DFT results

- TDMAH adsorbed on clean Ru(0001), molecular adsorption, coverage 0.99 nm⁻²: vdW-DF2 shortest Hf_ads–Ru_surf bond distance 3.02 Å